Calculated properties

MgY4Te5 [I4/m] by HSE06 => mean density of states in a window of roughly ±0.2 eV centred on E<sub>F</sub> 0.482 states/eV per atom
CsHO [Pnma, #62], (100) slab, 8.8 Å film by PBEsol => ionization potential 3.57 eV
Ca2CoCuO4 [Cmmm] by r2SCAN (remark: doubtful) => ΔH<sub>f</sub> -1.99 eV/atom
MgMnBr<sub>6</sub> [P-1, #2] by HSE06 => net spin moment 0.38 μB/atom
GaAlSe<sub>3</sub>, neutral Al-on-Ga antisite in a sheet, 60-atom cell by PBEsol => ionization potential 6.11 eV
V<sub>8</sub>W [I4/mmm, #139], (101) slab, 8.5 Å film by r2SCAN => surface formation energy 2.86 J/m2
RuAl<sub>6</sub> [Cmcm, #63], Fe-on-Ru substitution, 1 in 4 by HSE06 => mean density of states in a window of roughly ±0.4 eV centred on E<sub>F</sub> 0.229 states/eV per atom
TaSn4S5Se5 [Cm], sheet, 1 layer by HSE06+D3(BJ) => computed bandgap energy 0.00 eV
TaNb<sub>2</sub>Mo<sub>9</sub> [Immm, #71] by LDA (remark: doubtful: it includes the strain energy of another functional's geometry) => ΔH<sub>f</sub> -0.09 eV/atom
LiSnAs [R-3m, #166], (10-11) slab, 3.6 Å film by r2SCAN => work function Φ 3.86 eV
Ca<sub>2</sub>MgS<sub>3</sub> [P-3m1, #164] by PBEsol => lowest optical phonon frequency at Γ (imaginary shown as negative) 128.2 cm^-1
ordered Ba<sub>2</sub>Si<sub>0.5</sub>Ge<sub>0.5</sub> [R-3m, #166], neutral Ge-site vacancy, 24-atom cell by r2SCAN => net spin magnetisation per cell 2 Bohr magnetons, highest spin moment of any atom 0.040 Bohr magnetons
CsAlH2 [Cmcm] by PBEsol => bulk elastic modulus 17 GPa
NbNi<sub>9</sub>Si<sub>2</sub> [P4/mmm, #123], Ge-on-Si substitution, 1 in 8 by PET-OMat-S (machine-learned potential) => ΔE<sub>sub</sub> 0.63 eV
Sc2Rh3Ga [P-3m1], (10-10) surface, 7.6 Å film by r2SCAN => ⟨d<sub>NN</sub>⟩ 2.581 Å, slab thickness d between the centres of the outermost atoms 6.439 Å, minimum nearest-neighbour distance 2.517 Å
Th3P4-type Th<sub>3</sub>Sb<sub>4</sub>, neutral Th-site vacancy, 28-atom cell, Sb-rich by HSE06 (remark: doubtful: it includes the strain energy of another functional's geometry) => E<sub>f</sub> 2.41 eV
KRbSn<sub>2</sub>SO<sub>2</sub> [C2/m, #12] by PBEsol => volume 25.9 Å³/atom
Mg<sub>2</sub>CdS<sub>2</sub>Se [Cmc2<sub>1</sub>, #36], (010) slab, 3.6 Å film by MS0 (remark: doubtful: it includes the strain energy of another functional's geometry) => surface formation energy 0.39 J/m2
TaCuZn<sub>2</sub> [P4mm, #99], (110) slab, 7.9 Å film by r²SCAN+D3(BJ) => mean density of states in a window of roughly ±0.2 eV centred on E<sub>F</sub> 0.496 states/eV per atom
TaCu<sub>2</sub>Al [P4mm, #99] by r2SCAN => mean density of states in a window of roughly ±0.4 eV centred on E<sub>F</sub> 0.356 states/eV per atom
Rb<sub>2</sub>KCoH<sub>6</sub> [Fm-3m, #225], (110) slab, 11.7 Å film by r²SCAN+rVV10 => electron affinity 1.28 eV
SrCuSb [P6<sub>3</sub>/mmc, #194] by GAM => computed bandgap energy 0.00 eV
Ba2CaFeO6 [Fm-3m], neutral Ba vacancy, 30-atom cell, from the pure elements by PBEsol => E<sub>f</sub> 8.71 eV
Mg3Ru [I4/mmm] by r2SCAN => lattice constant a 4.108 Å, lattice constant c 16.30 Å